DFT results

With r2SCAN+rVV10, we obtain for alpha-ZnC2O4·2H2O a mean Bader charge on zinc atoms of 1.43 e, a mean Bader charge on hydrogen atoms of 0.64 e, a mean Bader charge on carbon atoms of 1.75 e and a mean Bader charge on oxygen atoms of -1.25 e.